First-principles data

HfZrO4 (Cmmm), Sc on Zr's site by DFT-HSE06 (remark: less sure for a partly filled d or f shell; the host's gap may be too narrow; not checked against measurements) → transition level above valence band (+1/-1) 0.47 eV, transition level below conduction band (+1/-1) 4.89 eV
amorphous SiO2 with 4.1 OH per nm², band of the bend of OH bonded to Si (mixed with the Si-O stretch of OH bonded to Si; 3 modes per cell) at the reacting site after the step O-H* + O-HfBr3* → (O)2HfBr2* + HBr (earlier: HfBr4 binds at O-H and loses Br as HBr), 1.5 nm² cell by DFT-PBEsol (remark: not checked against measurements; one small patch, and a learned potential made the glass; the product may have lower forms; less sure, as it couples to atoms that were held; rough, from few k-points) → infrared intensity (per cell, summed over both in-plane directions) 1300 km/mol
oxygen interstitial close to the amorphous HfO2/amorphous InGa3Zn2O8 interface, z = 3.1 Å into a-HfO2 (z = 0 at interface 1), bonding neighbors: q = +2, 1 Hf + 2 O, and q = -2, 4 Hf by HISS (remark: one site in one model; the defect moves or rebonds away from this site; the same calculation in HSE06 missed its lab check) → transition level above valence band of amorphous InGa3Zn2O8 (+1/0) 2.30 eV
HfO2 (Pca21), La on Hf's site next to a vacancy of O, in its lowest form at each charge by DFT-HSE06 (remark: not checked against measurements) → change in formation energy at a hydrostatic volume change of -1.5% (charge +1, Fermi level at the valence band top) 173 meV, change in formation energy at a hydrostatic volume change of +1.5% (charge +1, Fermi level at the valence band top) -184 meV, change in formation energy at -2% biaxial strain in the (001) plane (charge +1, Fermi level at the valence band top) 225 meV, change in formation energy at +2% biaxial strain in the (001) plane (charge +1, Fermi level at the valence band top) -281 meV, change in formation energy at -1% strain under uniaxial stress along [100] (charge +1, Fermi level at the valence band top) 74 meV, change in formation energy at +1% strain under uniaxial stress along [100] (charge +1, Fermi level at the valence band top) -78 meV
initially clean Al(111) surface with F at a coverage of 4.8 × 10¹⁴ cm⁻², recoil ejection of F from the surface, topmost F, bonded to 1 surface Al atom, initial velocity along the outward normal, 0.83 nm² supercell, T = 0 K by RPBE on r2SCAN geometries (remark: the same calculation in r2SCAN missed its lab check on differences between elements' cohesive energies) → frozen-atom removal energy (to take neutral F far away with every atom frozen) 6.76 eV
intermediate in the aqueous oxidation of the Si-H bond of SiH2(OH)-H by HO2⁻, 3 further explicit waters, etchant at 1 mol/L, multistep oxidation; at this point: adduct by ωB97M-V/SMD//B3LYP-D4 → Si-H Wiberg bond order (bond to the leaving group) 0.86, intrinsic atomic orbital charge on the central Si 1.01 e, intrinsic atomic orbital charge on the leaving H -0.22 e
NH2/NH-terminated β-Si3N4(0001) (6.0 NH2 nm⁻², 6.0 NH nm⁻²), band of the antisymmetric N-H stretch of weakly hydrogen-bonded NH2 bonded to Si (one mode per cell) at the reacting site after the step N-H* + N-HfCl3* → (N)2HfCl2* + HCl (earlier: HfCl4 binds at N-H and loses Cl as HCl), simulation cell of 1.5 nm² by DFT-PBEsol (remark: such values missed their lab check in r2SCAN+rVV10; another conformer than in r2SCAN+rVV10; the product may have lower forms) → harmonic wavenumber 3568 cm-1
H-terminated Ge(111) (one H per surface Ge atom), etch step (*Ge)SiH2F + HF(g) → *GeH + SiH2F2(g) (HF breaking the last Si-Ge back bond), in-plane cell area of 1.25 nm² by transition-state theory on HSE06-D3(BJ)//r2SCAN+rVV10 with a ωB97M-V cluster correction (remark: r2SCAN+rVV10 missed its lab check on barriers) → log10 of the rate of crossing the barrier in s⁻¹ (from the gas at 1 Torr, per free site, 25 °C) -17.9, log10 of the rate of crossing the barrier in s⁻¹ (from the gas at 1 Torr, per free site, 250 °C) -9.2, log10 of the rate of crossing the barrier in s⁻¹ (from the gas at 1 Torr, per free site, 600 °C) -4.5, log10 of the rate constant of crossing the barrier in s⁻¹ (from the adsorbed state, 25 °C) -12.4, log10 of the rate constant of crossing the barrier in s⁻¹ (from the adsorbed state, 250 °C) -2.1
wurtzite zinc oxide (P63mc, #186), Ni_i defect, defect charge +2, spin moment 2 μB, concentration 1·10²⁰ cm⁻³, RTA solution at T = 300 K, neglecting scattering by free electrons and holes by PBEsol (partly with r2SCAN force constants) + T-matrix and Boltzmann transport (remark: the same calculation in r2SCAN missed its lab check on dopants that give free carriers; the defect's scattering is probably a little low; leaves out scattering by the defect's spin or reorientation) → phonon frequency (below which 50% of the heat is carried) 1.6 THz, phonon mean free path (below which 50% of the heat is carried) 170 nm
FeF3(01-12) at its fivefold site, reaction FeCl2* + F* + SiCl4(g) → FeCl3* + SiFCl3(g) at a top Fe atom (originally bonded to 5 F), 1.33 nm² cell by HSE06-D3(BJ)//r2SCAN+rVV10 (remark: not checked against measurements; a state may be metastable) → reaction energy of the ligand's uptake 0.27 eV
hydroxylated anatase TiO2 (001) facet with 4.7 singly coordinated OH groups per nm², N atom (bonded to O of the surface) of reacted NF3 (split into NO (with O from the slab, with no bond to the surface) and 3 × F (on Ti)), θ = 0.78 nm⁻² by r2SCAN+rVV10 (remark: the real surface's full reconstruction is left out; other products may be lower) → bond length N-O (to the surface) 1.09 Å, height above the adsorbate-free surface's top heavy atom 1.2 Å
amorphous Ga-Zn oxide (Ga:Zn = 1:5), Zn atom (bonded to 4 O; 3.90 Å from the defect) at interstitial H (charge -1; as a hydroxyl; nearest metals Zn at 2.4 Å, Zn at 2.5 Å, Zn at 2.6 Å, Zn at 2.6 Å and Zn at 2.8 Å) by DFT-r2SCAN (remark: such values missed their lab check; a learned potential made the glass; it may ionize in a larger cell; metals trap two of the electrons, and in HSE06 such forms are almost never as stable as charge +1; includes a lasting rearrangement of the glass; the sign means little, as η is near 1) → quadrupole coupling C_Q of ⁶⁷Zn 24.3 MHz, field-gradient asymmetry η 0.96
a-InGaZnO4 obtained at a quenching rate of 3 K ps⁻¹, H atom (neighbours Ga at 1.56 Å (which has 3 O); nearest O at 2.66 and 2.68 Å) at an O vacancy holding one H (charge -1; as H on metal; the missing O was bonded to 3 Ga; nearest metals Ga at 1.7 Å, Ga at 2.0 Å, Ga at 2.2 Å, Ga at 3.0 Å and Zn at 3.3 Å) by LAK on r2SCAN geometries (remark: such values missed their lab check, which had only other elements; a learned potential made the glass; metals trap two of the electrons, and in HSE06 such forms are almost never as stable as charge +1) → quadrupole coupling C_Q of ²H 0.087 MHz, field-gradient asymmetry η 0.05
amorphous 4:1:1 indium-gallium-zinc oxide, O atom (bonded to 3 In and 1 Zn; 3.96 Å from the defect) at interstitial H (charge +1; as a hydroxyl; nearest metals Ga at 2.7 Å, In at 2.7 Å, In at 2.8 Å, In at 2.9 Å and In at 3.0 Å) by DFT-r2SCAN (remark: such values missed their lab check; a learned potential made the glass; includes a lasting rearrangement of the glass) → quadrupole coupling C_Q of ¹⁷O -3.99 MHz, field-gradient asymmetry η 0.39
the reaction SiH3CH3* → CH3* + SiH3* on Si-terminated TaSi2(10-12) precovered with 7.9 CH3 per nm², 1.53 nm² cell by RPBE//rev-vdW-DF2 (remark: not checked against measurements; the surface itself rearranges; the layer rearranges into a lower form than its reference; an adsorbed state may be short-lived; the layer rearranges into a higher form than its reference, and a lower one may exist; the layer has a lower arrangement that the search missed) → reaction energy (each species adsorbed separately) 0.63 eV
magnesium oxide (MgO) (Fm-3m, #225), B_O defect, charge q = 0, 2S = 3 by HSE06 (partly with r2SCAN force constants) + T-matrix (remark: not checked against measurements; leaves out scattering by the defect's spin or reorientation) → lowest resonant phonon-scattering frequency (sharp or broad, from the scattering phase shifts) 9.9 THz
the reaction HI* → H* + I* on Ru(0001) precovered with 2.9 PF3 per nm², 1.02 nm² cell by RPBE//rev-vdW-DF2 (remark: not checked against measurements) → reaction energy (each species adsorbed separately) -2.10 eV
a-GaZnO (Ga:Zn = 2:1), O atom (bonded to 2 Ga and 1 Zn; 3.65 Å from the defect) at interstitial H (charge -1; as H on metal; nearest metals Zn at 1.6 Å, Zn at 1.7 Å, Zn at 2.8 Å, Ga at 3.0 Å and Zn at 3.1 Å) by LAK on r2SCAN geometries (remark: such values missed their lab check; a learned potential made the glass; usually not the lowest form at this charge) → quadrupole coupling C_Q of ¹⁷O 5.36 MHz
monoclinic ZrO2 (P21/c), Ca on Zr's site next to Ta on Zr's site, charge 0, spin 1/2, about C1 symmetry, nucleus: O with 2 Zr at 2.13 to 2.22 Å and 1 Ca at 2.28 Å, with the most spin by PBEsol on HSE06 geometries (remark: this charge is never the stable one) → isotropic ¹⁷O hyperfine coupling a -18.4 MHz, axial ¹⁷O hyperfine coupling b (A∥ = a + 2b) -83.2 MHz, quadrupole coupling eQVzz/h of ¹⁷O -9.58 MHz, net spin on the atom (in its Voronoi cell) 0.575 electrons
the gas-phase ion-pair formation e⁻ + AlMe2(NMe2) → AlMe2⁻ + NMe2⁺ (rearranged) + e⁻ by CCSD(T)//ωB97X-D3(BJ) (remark: not checked against measurements) → thermochemical threshold energy at 0 K 8.90 eV
interstitial O near the interface of amorphous HfO2 on amorphous SiO2, 3.4 Å into the amorphous HfO2 from interface 2, bonded to 2 O at charge +2, bonded to 4 Hf at charge -2 by DFT-r2SCAN (remark: one site in one model; a metastable level in HSE06; the glass itself may hold the carrier; includes a wider rearrangement of the stack; the defect moves or rebonds away from this site; the same calculation in HSE06 missed its lab check) → transition level above valence band of amorphous HfO2 (-1/-2) 0.93 eV
α-gallium nitride, nearest-neighbor Ca_Ga–F_i pair, charge -1, spin 1/2, about C1 symmetry, nucleus: Ca with 1 F at 2.19 Å and 4 N at 2.22 to 2.40 Å, part of the defect, 2.4 Å from the atom with the most spin by DFT-HSE06 (remark: the sign means little, as η is near 1) → quadrupole coupling eQVzz/h of ⁴³Ca 3.75 MHz, field-gradient asymmetry η 0.96
Ni2Al3 (P-3m1, #164), In_Al defect, most stable of the symmetry-inequivalent sites by DFT-r2SCAN (remark: not checked against measurements) → solution energy (against bulk In and bulk Al) 0.99 eV
α-PdCl2(110), top Pd atom (originally bonded to 4 Cl) carrying 2 Br (the surface has 2 Cl fewer), 1.55 nm² cell by r2SCAN+rVV10 → Bader charge of the Pd atom 0.58 e, total Bader charge of the ligands -0.41 e, outward displacement of the Pd atom 0.09 Å, length of the Pd atom's shortest bond to the surface 2.32 Å, number of the Pd atom's remaining bonds to the surface 2
tetragonal (P42/nmc) HfO2 with N on 3.12% of the anion sites and compensating vacancies on 1.56% of the O sites, clamped to the polar phase's (001) plane at 0% biaxial strain, in its own lowest orientation, Hf32O61N2 cell by r2SCAN+rVV10 (remark: not checked against measurements; the tetragonal cell is distorted, and is tetragonal only on average) → mean optical permittivity 4.80
amorphous Sc2O3, one N2 molecule by r2SCAN on r2SCAN+rVV10 geometries (remark: not checked against measurements; a learned potential made the glass; for the intact gas, which may also react with the glass; in some cells a lower path may be missing, or the gas is partly an ion, which semilocal DFT favours, or one of the path's saddles is unconfirmed, so the barrier may be too low) → barrier to permeation (highest point of the easiest path through the glass, relative to the free gas, median over 5 cells) 4.49 eV, barrier to diffusion (highest point of the easiest path through the glass, relative to the lowest site, median over 5 cells) 2.86 eV
a-InZnO (In:Zn = 2:1), Zn atom (bonded to 4 O; 3.01 Å from the defect) at interstitial H (charge -1; as H on metal; nearest metals In at 1.8 Å, Zn at 2.2 Å, Zn at 2.5 Å, In at 2.7 Å and In at 3.0 Å) by LAK on r2SCAN geometries (remark: such values missed their lab check; a learned potential made the glass; usually not the lowest form at this charge; includes a lasting rearrangement of the glass) → quadrupole coupling C_Q of ⁶⁷Zn 24.0 MHz
H absorbed interstitially just under the (100) surface of Mo, least strongly bound atom of the H adlayer (10.1 nm⁻², 8 per cell), lowest-energy site at a depth of 2.15 to 4.3 Å, other adatoms remaining on the surface by BEEF-vdW on rescaled rev-vdW-DF2 geometries (remark: the same calculation in rev-vdW-DF2 missed its lab check on pure metals) → energy relative to H on the surface 1.07 eV
aqueous Si(GeH3)(OH)F-GeH3 + OH⁻ reaction (Si–Ge cleavage, SiGe cluster model), microsolvated by 3 extra waters, 1 mol/L etchant, associative route by ωB97M-V/SMD//B3LYP-D4 (remark: this method missed its lab check) → electronic energy of the product complex relative to the separated reactants -183.2 kJ/mol
aluminum arsenide (AlAs) (F-43m, #216), Zn_i at the Al-terminated core of the 30° Shockley partial, Burgers vector 1/6⟨112⟩, line along ⟨110⟩, glide plane (111), core structure: glide set, with its core atoms paired along the line, one defect per 16.1 Å of line by HSE06 on r2SCAN geometries (remark: not checked against measurements; includes the potential of a charged line, which depends on the cell) → transition level above the bulk valence band (+2/+1, at the core) 1.29 eV, transition level above the bulk valence band (+1/0, at the core) 1.49 eV
TiSi2O6 (amorphous), reaction Si-O + NH3 → Si-NH2 + H-O of one molecule with one Si-O bond, at one 1.64 Å bond of the attacked SiO4 unit, selected for low transition-state energy, the leaving O bridging 1 Si and 1 Ti at an angle of 140° by r2SCAN on r2SCAN+rVV10 geometries (remark: barely checked against measurements; a learned potential made the glass; probably about 0.2 eV too low, to judge by coupled cluster on molecules; the search is unsure in glasses with a metal) → transition-state energy (relative to the free gas and the empty glass) 0.06 eV
GB diffusion of Al in fcc Ir, Σ9 (221)[1-10] symmetric tilt boundary by DFT-PBEsol (remark: the same calculation in r2SCAN missed its lab check) → activation energy including any defect formation (along [1-10]) 2.29 eV, activation energy including any defect formation (along [11-4]) 3.13 eV, activation energy in the easiest direction minus the bulk's -2.16 eV, activation energy in the easiest direction minus the bulk's, plus the segregation energy -2.29 eV